Simulation summary

Formula  Symmetry  Case  Method  Remark  Result
SrCaPd2Al4Si2  C2  -  HSE03+SOC  -  N(E) within ~0.2 eV of EF 0.242 states/eV per atom
CrMo4Ni  #156  at the lattice parameters of WMo4Ni  r2SCAN  doubtful: the run may have ended in a false, metastable or unconverged electronic or spin state  N(E) within ~0.2 eV of EF 1.150 states/eV per atom; maximum site-projected spin moment 0.002 μ_B
GaAl3N3As  #156  -  PBEsol  -  N(E) within ~0.2 eV of EF 0.152 states/eV per atom
Sc2SbS  Pmmn  -  OFR2  -  N(E) within ~0.2 eV of EF 0.491 states/eV per atom
Fe3In  #223  -  PBEsol  -  N(E) within ~0.2 eV of EF 0.570 states/eV per atom; electron spin polarization in an energy window around EF -24.85 %; maximum site-projected spin moment 2.403 μ_B
L1₁-ordered PtCu  -  -1% [11-20] uniaxial strain  LDA  -  N(E) within ~0.2 eV of EF 0.405 states/eV per atom; ⟨vF⟩ 7.699 10⁵ m/s; elastic strain energy 1.319 meV per atom; uniaxial stress σ (positive in tension) -3.127 GPa
In2Ga2AsSb3  R-3m  -  HSE12s  doubtful  N(E) within ~0.2 eV of EF 0.433 states/eV per atom
RhCo6Pt  #123  -4.5% isotropic strain within the (100) plane  r2SCAN  -  N(E) within ~0.2 eV of EF 0.809 states/eV per atom; electron spin polarization in an energy window around EF -60.57 %; maximum site-projected spin moment 2.022 μ_B
Hf2ZrO  #9  ε_biax = +1% in the (001) plane, all other strains zero  r2SCAN  -  N(E) within ~0.2 eV of EF 0.311 states/eV per atom; elastic strain energy 3.855 meV per atom; direction-averaged in-plane stress σip (positive for tension) 3.435 GPa
Fe2PdAl2B2  #65  -  r²SCAN-L  -  N(E) within ~0.2 eV of EF 0.337 states/eV per atom; electron spin polarization in an energy window around EF 11.01 %; maximum site-projected spin moment 1.295 μ_B
CaCuO2  Cmmm  +1.5% uniaxial strain along [001]  r2SCAN  -  N(E) within ~0.2 eV of EF 0.271 states/eV per atom; elastic strain energy 1.554 meV per atom; uniaxial stress σ (positive in tension) 2.828 GPa
V2Pt3  #71  -  PBEsol  -  N(E) within ~0.2 eV of EF 0.816 states/eV per atom